Simulation summary

Q: What does MACE-MPA-0 (machine-learned potential) give for orthorhombic Ge3Sn2C3 in Fmm2, No. 42?
A: The softest optical mode frequency at q = 0 (negative if unstable) is 92.82 cm⁻¹.

Q: What does r²SCAN give for rhombohedral HfV2C2 in R-3m, No. 166?
A: The D(E) averaged from about 0.2 eV below to about 0.2 eV above E_F is 0.382 states/eV per atom, the Drude plasma energy ħω_p averaged over directions is 3.404 eV, the ω_p (basal plane) is 3.543 eV, the Drude plasma energy ħω_p along the c axis is 3.106 eV, the (ρλ)_avg over directions is 19.00 10⁻¹⁶ Ω m² and the basal-plane ρλ is 17.87 10⁻¹⁶ Ω m².

Task: estimate the r²SCAN result for orthorhombic Zr2Co2Ag in Immm, No. 71 (under biaxial strain of +1.5% in the (001) plane, other dimensions fixed).
Answer: D(E) averaged from about 0.2 eV below to about 0.2 eV above E_F 0.560 states/eV per atom, spin polarization ratio near the Fermi energy -3.09 %, highest spin moment of any atom 1.010 μB, strain energy 7.209 meV/atom and half-trace of the in-plane stress tensor (compression negative) 4.474 GPa

Q: What does vdW-DF2 give for tetragonal TaCu2Ga3 in P4/mmm, No. 123?
A: The heat of formation is 0.13 eV/atom.

Q: What does PET-OMAD-S (machine-learned potential) give for rhombohedral Cd3ZnS2Te2 in R3m, No. 160 (remark: without LO-TO splitting)?
A: The highest phonon wavenumber at q = 0 (without LO–TO splitting) is 302 cm⁻¹.

Q: What does revTPSS give for rhombohedral Mo2PdTe3Se3 in R3, No. 146 (remark: doubtful: it includes the strain energy of another functional's geometry)?
A: The heat of formation is -0.13 eV/atom.

Task: estimate the LAK result for tetragonal Mg2GeSiAs4 in I-4, No. 82 (remark: doubtful).
Answer: average electron effective mass 0.30 mₑ

Q: What does GGA-PBEsol give for orthorhombic Ag2CuIn in Pmm2, No. 25?
A: The heat of formation is 0.03 eV/atom.

Task: estimate the GGA-PBEsol result for monoclinic InGaP2O8 in C2, No. 5.
Answer: softest optical mode frequency at q = 0 (negative if unstable) 61.18 cm⁻¹

Task: estimate the HSE result for rhombohedral In3AlN4 in R3m, No. 160.
Answer: average volume per atom 14.2 A^3/atom

Q: What does PET-OMAD-S (machine-learned potential) give for MgCdSe2 in Cm?
A: The polycrystalline shear modulus in the Voigt-Reuss-Hill approximation is 12.44 GPa, the modulus of elasticity (Hill average) is 34.31 GPa, the highest zone-center phonon frequency of the computed cell is 282.6 cm⁻¹, the CdSe–MgSe mixing energy (P63mc endmembers as reference) is 3.535 meV/atom, the Poisson's ratio (Voigt–Reuss–Hill average) is 0.379 and the longitudinal wave velocity of the polycrystalline aggregate is 3.765 km/s.

Q: What does BEEF-vdW give for rhombohedral CaPtAl2 in R3m, No. 160?
A: The heat of formation is -0.73 eV/atom.